Computed values

| formula | system | theory | remark | BE(Ir 4f7/2) relative to the Fermi edge with single-line experimental calibration [eV] | E_B(Ir 4f7/2) − E_B(substrate Ir 4f7/2) [eV] |
|---|---|---|---|---|---|
| Ir(111)-(2×2)-O (θ = 1/4, fcc sites) | surface Ir atom (bonded to 9 Ir, and to O of the adsorbate; 1.2 Å below the adsorbate-free surface's top heavy atom; one of 2 alike) beside reacted CF3COOH (split into C2F3O2 (on Ir) and H (on O)), coverage 0.98 per nm² | PBEsol ΔSCF on r2SCAN+rVV10 geometries | its lab check passed, but had no case like this; other products may be lower | 60.60 | -0.21 |